Calculated properties

When Na₂KP (space group R3m, #160) is calculated with HSE, the ΔE_f is -0.30 eV atom⁻¹. When Pd₂ZrMg (space group Cmmm, #65) (+4.5% biaxial strain in the (100) plane) is calculated with PET-OMAD-S (machine-learned potential) (remark: doubtful: it relaxed to a cell whose proportions differ from the given one's by over 8%), the mean atomic volume is 17.6 Å³/atom. We ran TM on CdNi₄Hf (space group F-43m, #216) and found that its mean atomic volume is 13.0 Å³/atom. When Mg2NiO4 (space group Cmmm) is calculated with MACE-MPA-0 (machine-learned potential), the G_Hill is 56.92 GPa, the E_Hill is 145.2 GPa, the Voigt-Reuss-Hill Poisson ratio ν_VRH is 0.275, the polycrystalline longitudinal sound velocity is 6.907 km s⁻¹, the polycrystalline transverse sound velocity is 3.847 km s⁻¹ and the Debye temperature Θ_D from the average sound velocity is 581.2 K.